Simulation summary

We ran r²SCAN+rVV10 with HSE06 band edges on a film of Ca3BiN(100) on CsPbF3(100), lattice match 2 and found that its valence band step from the substrate to the film is 3.03 eV and its conduction band step from the substrate to the film is 0.976 eV.